First-principles data

compound; space group; method; remark; alloy formation enthalpy from the P2/m parent compounds Rb2AcYTe4 and Rb2AcYS4 [meV atom⁻¹]
Rb2AcYTe3S; Pm, #6; HSE06; doubtful: it includes the strain energy of another functional's geometry; 40.15